wurtzite AlN with Sr on 12.5% of the cation sites and Hf on 12.5% of the cation sites, stress-free, one quasi-random Al36Sr6Hf6N48 cell
functional: r²SCAN+rVV10
average Bader charge of Al: 2.49 e
average Bader charge of Hf: 2.31 e
average Bader charge of Sr: 1.41 e
average Bader charge of N: -2.33 e

Mg-Hf co-doped h-BN-like AlN (16.7% Mg, 16.7% Hf of cation sites), constrained to be planar, epitaxial constraint: wurtzite-phase (0001), biaxial strain -2%, single quasirandom configuration, Al32Mg8Hf8N48
functional: r²SCAN+rVV10
average Bader charge of Al: 2.52 e
average Bader charge of Mg: 1.69 e
average Bader charge of Hf: 2.31 e
average Bader charge of N: -2.34 e